Calculated properties

When CaPb3Cu4As4F4 [I4mm] is calculated with r2SCAN meta-GGA, the crystal density is 7.539 g/cc, the avg. NN distance rNN is 2.407 Å, the unit-cell parameter a is 5.548 Å, the c is 18.48 Å, the avg. distance from Ca to its 4 NNs is 2.258 Å and the avg. distance from Pb to its 4 NNs is 2.557 Å. We ran DFT (PBEsol) on SnCaBaSb2 [C2] and found that its crystal density is 5.619 g/cc, its avg. NN distance rNN is 3.196 Å, its avg. distance from Ba to its 8 NNs is 3.496 Å and its avg. distance from Ca to its 8 NNs is 3.435 Å. We ran HSE06 hybrid DFT on Hg2AgCu3Si2S8 [P1] and found that its crystal density is 5.196 g/cc, its avg. NN distance rNN is 2.246 Å, its unit-cell parameter a is 6.365 Å, its unit-cell edge length b is 6.622 Å, its c is 7.676 Å and its avg. distance from Cu to its 4 NNs is 2.342 Å. When Pd14NbTi [Cmmm] is calculated with r2SCAN meta-GGA, the crystal density is 11.29 g/cc, the avg. NN distance rNN is 2.733 Å, the unit-cell parameter a is 5.553 Å, the unit-cell edge length b is 15.56 Å, the c is 5.554 Å and the avg. distance from Ti to its 12 NNs is 2.737 Å. When Mg3Lu4Co2 [P2/m] is calculated with r2SCAN meta-GGA, the crystal density is 7.382 g/cc, the avg. NN distance rNN is 2.707 Å, the unit-cell parameter a is 7.415 Å, the unit-cell edge length b is 3.575 Å, the c is 8.044 Å and the cell angle beta (conventional cell) is 110.0 degrees. When Cd4Ge4As3P5 [Cm] is calculated with DFT (PBEsol), the crystal density is 4.889 g/cc, the avg. NN distance rNN is 2.392 Å, the unit-cell parameter a is 14.04 Å, the unit-cell edge length b is 8.160 Å, the c is 8.108 Å and the cell angle beta (conventional cell) is 125.0 degrees. We ran r2SCAN meta-GGA on TiGa3O6 [R3] and found that its crystal density is 5.854 g/cc, its avg. NN distance rNN is 1.940 Å, its unit-cell parameter a is 5.047 Å, its c is 13.62 Å, its avg. distance from Ga to its 6 NNs is 2.014 Å and its avg. distance from Ti to its 6 NNs is 2.054 Å. When Zr4Se2TeS5 [Cm] is calculated with r2SCAN+D3(BJ), the crystal density is 4.509 g/cc, the avg. NN distance rNN is 2.603 Å, the unit-cell parameter a is 12.38 Å, the unit-cell edge length b is 7.468 Å, the c is 8.797 Å and the cell angle beta (conventional cell) is 132.8 degrees.